We ran DFT-HSE06 on a sheet of Mo4Se3STe4 (remark: doubtful: it includes the strain energy of another functional's geometry) and found that its enthalpy of mixing from the two-dimensional end members MoSeTe and MoSTe of the same structure type is -1.938 meV/atom. When a 2D sheet of Mo2SeSTe2 is calculated with Stillinger-Weber (force field) (remark: doubtful: the cell and its end members may not have kept one structure), the enthalpy of mixing from the two-dimensional end members MoSeTe and MoSTe of the same structure type is 0.628 meV/atom.